{"formula": "hydroxylated monoclinic (-111) HfO₂ with surface densities of 2.3 × 10¹⁴ cm⁻² terminal OH, 2.3 × 10¹⁴ cm⁻² bridging OH and 2.3 × 10¹⁴ cm⁻² H₂O", "case": "Mo atom (bonded to 6 F, and to 2 O of the surface) of intact adsorbed MoF6, surface coverage 0.76 nm⁻²", "xc": "r2SCAN ΔSCF on r2SCAN+rVV10 geometries", "remark": "not checked against measurements; a bond of the surface opens; less sure for a transition metal in a compound", "Mo 3d5/2 BE shift, initial-state part (reference: Mo bonded to 6 F in gas-phase MoF₆) [eV]": -1.55}
{"formula": "(10-10) surface of AlN with one NH₂ group bound to each outermost aluminum atom and one hydrogen atom to each outermost nitrogen atom", "case": "Mo atom (bonded to 2 O and 2 Cl, and to 2 N of the surface) of intact adsorbed MoO2Cl2, surface coverage 1.08 nm⁻²", "xc": "r2SCAN ΔSCF on r2SCAN+rVV10 geometries", "remark": "not checked against measurements; less sure for a transition metal in a compound", "molybdenum 3d5/2 binding-energy shift due to initial-state effects, relative to Mo bonded to 2 O and 2 Cl in an isolated MoO₂Cl₂ molecule [eV]": -1.80}